Compound; Space group; Method; Result
intermetallic TaNbWAl₉; No. 42; r²SCAN; "unit-cell edge length a 5.403 angstrom; unit-cell edge length b 8.438 angstrom; c-axis lattice parameter 16.21 angstrom"
Mg4LaZn; Pmma; r²SCAN; "unit-cell edge length a 8.347 angstrom; unit-cell edge length b 4.502 angstrom; c-axis lattice parameter 7.740 angstrom"
GaAlNAs; Pmn21; r²SCAN; "unit-cell edge length a 3.513 angstrom; unit-cell edge length b 7.302 angstrom; c-axis lattice parameter 4.865 angstrom; density 4.940 g cm⁻³; mean nearest-neighbour distance 2.052 angstrom; shortest interatomic distance 1.924 angstrom"
K₃NbSeTe₃; No. 160; r²SCAN; "unit-cell edge length a 12.20 angstrom; c-axis lattice parameter 7.076 angstrom"